{"compound": "delta-TaNO", "system": "-1.5% biaxial strain in the (001) plane", "method": "r2SCAN", "lattice strain perpendicular to the (001) planes [%]": 2.210}
{"compound": "ordered Mg₀.₄Cd₀.₆Se", "space_group": "I-4m2", "system": "-0.5% biaxial strain in the (001) plane", "method": "r2SCAN", "lattice strain perpendicular to the (001) planes [%]": 0.710}
{"compound": "LiLa₂AuO₂Se₂", "space_group": "P-4m2", "system": "+0.8% biaxial strain in the (001) plane", "method": "r2SCAN", "lattice strain perpendicular to the (001) planes [%]": -0.916}
{"compound": "defect chalcopyrite manganese gallium selenide", "system": "-3.6% biaxial strain in the (001) plane", "method": "HSE06", "lattice strain perpendicular to the (001) planes [%]": 3.725}
{"compound": "Ba₂HfS₂Se₂", "space_group": "I4/mmm", "system": "+2.4% biaxial strain in the (001) plane", "method": "HSE06", "lattice strain perpendicular to the (001) planes [%]": -1.262}
{"compound": "copper mercury lead sulfide (Cu₂HgPbS₄)", "space_group": "I-42m", "system": "-1% biaxial strain in the (001) plane", "method": "r2SCAN", "lattice strain perpendicular to the (001) planes [%]": 1.397}
{"compound": "SrRhGa", "space_group": "P4/nmm", "system": "-1.5% biaxial strain in the (001) plane", "method": "r2SCAN", "lattice strain perpendicular to the (001) planes [%]": 1.913}
{"compound": "tantalum niobium cobalt silicide (TaNbCo₂Si₂)", "space_group": "P-4m2", "system": "+1.5% biaxial strain in the (001) plane", "method": "r2SCAN", "lattice strain perpendicular to the (001) planes [%]": -1.008}